First-principles data

DFT-r2SCAN run on Mn₄PdAu [P4/mmm] finished: net magnetization = 0.00 Bohr magnetons per atom